compound & symmetry & case & functional & result \\
\hline
CuPd$_{2}$Sc$_{3}$ & #123 & (110)-oriented surface, 9.2 Å film & DFT-r2SCAN & work function φ 3.5 eV \\
Ta$_{5}$Zr$_{3}$C$_{8}$ & #8 & neutral Ta vacancy defect ($\mathrm{Vac_{Ta}}$) (site 2 of 5), 48-atom cell & DFT-HSE06 & average DOS within approximately ±0.4 eV of the Fermi level 0.196 states/eV per atom \\